Task: estimate the r²SCAN0 result for K4Cu4SeS3 [Imm2] (remark: doubtful: it includes the strain energy of another functional's geometry).
Answer: energy of mixing from KCuSe and KCuS in the P63/mmc structure 3.926 meV/atom